CrMnSe4, neutral Se vacancy (next to 2 Cr and 1 Mn) in a sheet, 36-atom cell
functional: r²SCAN
vacuum work function: 5.75 eV